reaction [Cu(H$_{2}$O)$_{4}$]⁺ + CN⁻ ⇌ [Cu(CN)(H$_{2}$O)$_{3}$] + H$_{2}$O in water, ligand, in any protonation state: cyanide
functional: PBE0-D3(BJ)/SMD//B3LYP-D4 with 12 explicit outer waters
remark: the same calculation in ωB97M-V/SMD missed its lab check; the method's mean absolute error on like measurements is 2.2 log units
log10 of the binding constant at 25 °C: 14.3

Cl on O's site in amorphous InGaZnO4 (cooled at 270 K/ps), charge -1, as a chloride ion, with two electrons trapped near it, with Cl bonded to Ga at 2.56 Å, In at 2.65 Å, Ga at 2.67 Å, In at 2.86 Å
functional: r²SCAN
remark: a learned potential made the glass
highest harmonic wavenumber of the defect's atoms, with the host held: 254 cm-1
Bader charge of that Cl: -0.68 e

the gas-phase reaction Ru(acac)2(CO)2 → Ru(acac)(CO)2 + acac, acac: acetylacetonate
functional: ωB97M-V//PBE0-D3(BJ)
remark: not checked against measurements
reaction enthalpy at 298 K: 309.3 kJ/mol

free-standing ZrO$_{2}$ slab (parent phase: polar orthorhombic Pca21, orientation: (001), cation layers: 6), 2 NH$_{3}$ added per 27 Å² cell on each of the two surfaces, polar c axis, (+) and (−) faces those of the as-cut slab
functional: HSE06 on r2SCAN+rVV10 geometries
remark: not checked against measurements; the lowest empty level may be a vacuum state; the film left that phase as it relaxed, and what it became depends on the search; sensitive to the arrangement of H; the k-mesh can miss a band edge
electron affinity (polarization's positive face): 0.54 eV
electron affinity (polarization's negative face): 1.80 eV
theoretical band gap (counting any surface states): 3.9 eV